DFT results

When the surface reaction Si₃H₈_ad → SiH₃SiH₂SiH₂_ad + H_ad on Si-terminated NbSi₂(10-12) in the presence of 16.3 coadsorbed F per nm² (1.53 nm² cell) is calculated with RPBE//rev-vdW-DF2 (remark: the surface itself rearranges; the layer rearranges into a lower form than its reference; it may split as it lands; the layer has a lower arrangement that the search missed; the barrier may be far too high, as the path may not begin at the reactant's lowest pose; counts from the reactant's rearranged layer; the top may be too high, as its layer is in a higher form than the reactant's; may include a further rebuilding of the surface; the reactant is unbound in this method, so this means little), the activation barrier from the adsorbed reactant is 2.59 eV.

We ran rev-vdW-DF2 on the elementary step H₂O* → OH* + H* on the Si-precovered (15.8 per nm²) Si-terminated PtSi(011) surface, axes b < a < c (1.58 nm² cell) (remark: this method missed its lab check on clean surfaces' barriers; the surface itself rearranges; the search may have missed a lower arrangement of the layer) and found that its activation barrier from the adsorbed reactant is 0.12 eV, its energy of the transition state relative to the gas-phase reactant is -0.17 eV and its energy of the transition state less that on the clean surface, both relative to the gas is 0.06 eV.

When the dissociation of adsorbed SiH₃CH₃ into adsorbed SiH₂CH₃ and H on Cl-covered, Si-terminated tetragonal MoSi₂(112) (8.1 Cl nm⁻²) (1.24 nm² cell) is calculated with r²SCAN+rVV10//rev-vdW-DF2 (remark: the same calculation in rev-vdW-DF2 missed its lab check on clean surfaces' barriers; the surface itself rearranges; the layer has a lower arrangement that the search missed; the layer rearranges into a higher form than its reference, and a lower one may exist; may include a further rebuilding of the surface), the activation barrier from the adsorbed reactant is 1.60 eV.

When the reaction Si3H8* → SiH3SiH2* + SiH3* on Co/Si-terminated CoSi(100) precovered with 2.6 acac per nm² (1.56 nm² cell, acac: acetylacetonate) is calculated with RPBE//rev-vdW-DF2 (remark: an adsorbate has partly split; it may split as it lands), the activation barrier from the adsorbed reactant is 1.11 eV.

We ran optB88-vdW//rev-vdW-DF2 on the reaction tmeda* → CH3N(CH2)CH2CH2N(CH3)CH3* + H* on Al-terminated NiAl(100) (tmeda: tetramethylethylenediamine) (remark: the same calculation in rev-vdW-DF2 missed its lab check) and found that its activation barrier from the adsorbed reactant is 1.25 eV and its energy of the transition state relative to the gas-phase reactant is -0.57 eV.

We ran rev-vdW-DF2 on RuO₂(a) → RuO(a) + O(a) on RuAl(110)-Al/Ru (remark: this method missed its lab check) and found that its activation barrier from the adsorbed reactant is 0.32 eV and its energy of the transition state relative to the gas-phase reactant is -4.96 eV.

When the surface reaction MoOCl₄_ad → MoCl₄_ad + O_ad on Si-terminated Mo₃Si(110) in the presence of 7.4 coadsorbed Cl per nm² (1.35 nm² cell) is calculated with RPBE//rev-vdW-DF2 (remark: the layer rearranges into a higher form than its reference, and a lower one may exist; the reactant is unbound in this method, so this means little), the activation barrier from the adsorbed reactant is 2.75 eV.

We ran r²SCAN+rVV10//rev-vdW-DF2 on the reaction Rh(EtCp)(cod)* → Rh(cod)* + (EtCp)* on Rh(111) precovered with 10.2 H per nm² (1.57 nm² cell, cod: 1,5-cyclooctadiene) (remark: the same calculation in rev-vdW-DF2 missed its lab check on clean surfaces' barriers; the path may rise further; only an estimate, as no saddle converged; the slab's lower magnetic state isn't used) and found that its activation barrier from the adsorbed reactant is 0.39 eV.

When the reaction C2H6* → 2 CH3* on Al/Cu-terminated η2-CuAl(001) (axes b < c < a) is calculated with optB88-vdW//rev-vdW-DF2 (remark: the same calculation in rev-vdW-DF2 missed its lab check), the activation barrier from the adsorbed reactant is 2.25 eV and the energy of the transition state relative to the gas-phase reactant is 1.97 eV.

We ran r²SCAN+rVV10//rev-vdW-DF2 on the reaction IrCp(CO)2* → IrCp(CO)* + CO* on Ir(111) precovered with 5.6 NH per nm² (1.61 nm² cell) (remark: the same calculation in rev-vdW-DF2 missed its lab check on clean surfaces' barriers; the layer rearranges into a lower form than its reference; the layer has a lower arrangement that the search missed; counts from the reactant's rearranged layer; the top may be too high, as its layer is in a higher form than the reactant's; the search may have missed a lower arrangement of the layer) and found that its activation barrier from the adsorbed reactant is 0.62 eV.

When Ti(CH₃)Cl₃(ads) → Ti(CH₃)Cl₂(ads) + Cl(ads) on Al₃Ti(110) (Al termination, Al precoverage 17.1 nm⁻²) (1.4 nm² cell) is calculated with rev-vdW-DF2 (remark: this method missed its lab check on clean surfaces' barriers; DFT didn't follow the whole path), the activation barrier from the adsorbed reactant is 0.14 eV and the energy of the transition state relative to the gas-phase reactant is -0.33 eV.

We ran r²SCAN+rVV10//rev-vdW-DF2 on the reaction AlH3(N(CH3)3)* → AlH2(N(CH3)3)* + H* on Al-terminated θ-CuAl2(001) precovered with 2.2 Me-amd per nm² (1.83 nm² cell, Me-amd: N,N'-dimethylacetamidinate) (remark: the same calculation in rev-vdW-DF2 missed its lab check on clean surfaces' barriers; the layer has a lower arrangement that the search missed; the layer rearranges into a higher form than its reference, and a lower one may exist) and found that its activation barrier from the adsorbed reactant is 0.69 eV and its energy of the transition state relative to the gas-phase reactant is -0.58 eV.

We ran optB88-vdW//rev-vdW-DF2 on the surface reaction Ta(CH₃)₃Cl₂* → Ta(CH₂)(CH₃)₂Cl₂* + H* on silicon-terminated TaSi₂(10-12) precovered with 6.5 CH₃/nm² (1.53 nm² cell) (remark: the same calculation in rev-vdW-DF2 missed its lab check on clean surfaces' barriers; the surface itself rearranges; the layer rearranges into a higher form than its reference, and a lower one may exist; a lower path, on which other bonds change too, may exist) and found that its activation barrier from the adsorbed reactant is 1.82 eV and its energy of the transition state relative to the gas-phase reactant is 1.17 eV.

When the reaction Rh(CH2CHCH2)(CO)2* → Rh(CH2CHCH2)(CO)* + CO* on Al/Rh-terminated RhAl(110) precovered with 15.8 Al per nm² (1.01 nm² cell) is calculated with optB88-vdW//rev-vdW-DF2 (remark: the same calculation in rev-vdW-DF2 missed its lab check on clean surfaces' barriers; the surface itself rearranges), the activation barrier from the adsorbed reactant is 0.56 eV and the energy of the transition state relative to the gas-phase reactant is -1.70 eV.

We ran rev-vdW-DF2 on the conversion of cyclo[C(CH₃)(SiCl)CHCHCHCH]* to cyclo[C(CH₃)(Si)CHCHCHCH]* plus Cl* on the (210)-oriented, Si-terminated HfSi slab (axes b < c < a) (remark: this method missed its lab check) and found that its activation barrier from the adsorbed reactant is 0.25 eV.

When the reaction Mo(N(CH3)2)4* → Mo(CH3NCH2)(N(CH3)2)3* + H* on Mo(110) precovered with 5.7 CH3 per nm² (1.75 nm² cell) is calculated with optB88-vdW//rev-vdW-DF2 (remark: the same calculation in rev-vdW-DF2 missed its lab check on clean surfaces' barriers), the activation barrier from the adsorbed reactant is 0.38 eV and the energy of the transition state less that on the clean surface, both relative to the gas is 3.00 eV.

We ran rev-vdW-DF2 on the reaction Ru(acac)3* → Ru(CH3C(O)CHC(CH2)O)(acac)2* + H* on Ru(0001) precovered with 23.9 B per nm² (1.59 nm² cell, acac: acetylacetonate) (remark: this method missed its lab check on clean surfaces' barriers; the surface itself rearranges; the layer rearranges into a lower form than its reference; the search may have missed a lower arrangement of the layer) and found that its activation barrier from the adsorbed reactant is 1.21 eV, its energy of the transition state relative to the gas-phase reactant is -0.72 eV and its energy of the transition state less that on the clean surface, both relative to the gas is 2.35 eV.

We ran r²SCAN+rVV10//rev-vdW-DF2 on the elementary step WCl₆* → WCl₅* + Cl* on tetragonal WSi₂(112) (Si termination) with N(CH₃)₂ pre-adsorbed at 3.2 per nm² (1.24 nm² cell) (remark: the same calculation in rev-vdW-DF2 missed its lab check on clean surfaces' barriers; it may split as it lands) and found that its activation barrier from the adsorbed reactant is 0.05 eV.

When the reaction Zn(iPr-amd)(C2H5)* → Zn(iPr-amd)* + C2H5* on Cu(111) (iPr-amd: N,N'-diisopropylacetamidinate) is calculated with optB88-vdW//rev-vdW-DF2 (remark: the same calculation in rev-vdW-DF2 missed its lab check), the activation barrier from the adsorbed reactant is 0.66 eV and the energy of the transition state relative to the gas-phase reactant is -1.02 eV.

We ran optB88-vdW//rev-vdW-DF2 on Si₃H₈(ads) → SiH₃SiH₂SiH₂(ads) + H(ads) on C54 TiSi₂(111) (Si termination, N(CH₃)₂ precoverage 3.7 nm⁻²) (1.36 nm² cell) (remark: the same calculation in rev-vdW-DF2 missed its lab check on clean surfaces' barriers; an adsorbed state may be short-lived; it may split as it lands; the surface itself rearranges; the layer rearranges into a higher form than its reference, and a lower one may exist) and found that its activation barrier from the adsorbed reactant is 1.16 eV.

When CoH(PF₃)₄(a) → Co(PF₃)₄(a) + H(a) on CoSi₂(110)-Co/Si is calculated with r²SCAN+rVV10//rev-vdW-DF2 (remark: the same calculation in rev-vdW-DF2 missed its lab check), the activation barrier from the adsorbed reactant is 0.59 eV and the energy of the transition state relative to the gas-phase reactant is -0.06 eV.

When the surface step CH₃C(C)NCCHN(ads) → CH₃C(C)NC(ads) + HCN(ads) on Al/Co-terminated CoAl(110) with a preadsorbed AlCl coverage of 3.3 nm⁻² (0.91 nm² cell) is calculated with rev-vdW-DF2 (remark: this method missed its lab check on clean surfaces' barriers; the barrier may be too high, as the path starts above the reactants' lowest state), the activation barrier from the adsorbed reactant is 1.31 eV, the reverse activation barrier from the separately adsorbed products is 2.12 eV and the energy of the transition state less that on the clean surface, both relative to the gas is -0.01 eV.

We ran rev-vdW-DF2 on the reaction CHCHCH* → C2H2* + CH* on Ni/Si-terminated NiSi(010) (axes b < a < c) (remark: this method missed its lab check; the barrier may be too low, as DFT didn't follow the whole path) and found that its activation barrier from the adsorbed reactant is 0.92 eV.

When the reaction H₂* → 2 H* on I-precovered (2.9 nm⁻²), Al-terminated Al₃Ta(110) (1.4 nm² cell) is calculated with r²SCAN+rVV10//rev-vdW-DF2 (remark: the same calculation in rev-vdW-DF2 missed its lab check on clean surfaces' barriers; the saddle is mainly another motion than the bond's breaking), the activation barrier from the adsorbed reactant is 0.73 eV, the reverse activation barrier from the separately adsorbed products is 1.36 eV and the energy of the transition state relative to the gas-phase reactant is 0.68 eV.

We ran rev-vdW-DF2 on the reaction SiH3CH3* → CH3* + SiH3* on Si-terminated NiSi2(111) precovered with 5.2 CH3 per nm² (1.15 nm² cell) (remark: this method missed its lab check on clean surfaces' barriers) and found that its activation barrier from the adsorbed reactant is 1.82 eV, its reverse activation barrier from the separately adsorbed products is 2.20 eV and its energy of the transition state relative to the gas-phase reactant is 1.55 eV.

When the reaction CH3NCH2* → CH3NCH* + H* on Sc/Si-terminated ScSi(010) (axes c < a < b) is calculated with optB88-vdW//rev-vdW-DF2 (remark: the same calculation in rev-vdW-DF2 missed its lab check), the activation barrier from the adsorbed reactant is 0.72 eV and the energy of the transition state relative to the gas-phase reactant is -1.09 eV.

We ran rev-vdW-DF2 on the reaction SiCl3I* → SiCl3* + I* on Si-terminated Mo5Si3(110) (remark: this method missed its lab check) and found that its activation barrier from the adsorbed reactant is 0.20 eV and its energy of the transition state relative to the gas-phase reactant is -0.44 eV.

We ran optB88-vdW//rev-vdW-DF2 on the Al(CH₃)₂F* → Al(CH₃)₂* + F* step on Al-terminated D0₂₃-ZrAl₃(110) (remark: the same calculation in rev-vdW-DF2 missed its lab check) and found that its activation barrier from the adsorbed reactant is 0.50 eV and its energy of the transition state relative to the gas-phase reactant is -1.02 eV.

When the reaction SiH3CH3* → CH3* + SiH3* on Si-terminated IrSi(011) (axes b < a < c) precovered with 2.5 CH2CHCH2 per nm² (1.57 nm² cell) is calculated with optB88-vdW//rev-vdW-DF2 (remark: the same calculation in rev-vdW-DF2 missed its lab check on clean surfaces' barriers), the activation barrier from the adsorbed reactant is 2.06 eV, the energy of the transition state relative to the gas-phase reactant is 1.66 eV and the energy of the transition state less that on the clean surface, both relative to the gas is 0.45 eV.

We ran r²SCAN+rVV10//rev-vdW-DF2 on dissociation of adsorbed SiH₂I₂ into adsorbed SiH₂I and adsorbed I on Ni-terminated δ-Ni₂Si(100), axes ordered b < a < c, at a PF₃ precoverage of 2.9 nm⁻² (1.05 nm² cell) (remark: the same calculation in rev-vdW-DF2 missed its lab check on clean surfaces' barriers; the layer rearranges into a higher form than its reference, and a lower one may exist; a pose with a barely broken bond is lower; an adsorbate has partly split; an adsorbed state may be short-lived; it may split as it lands) and found that its activation barrier from the adsorbed reactant is 0.38 eV.

When CH₃CH(a) → CH₂CH(a) + H(a) on Ti₅Si₃(0001)-Si/Ti is calculated with optB88-vdW//rev-vdW-DF2 (remark: the same calculation in rev-vdW-DF2 missed its lab check; the program warned about an electronic state), the activation barrier from the adsorbed reactant is 0.82 eV.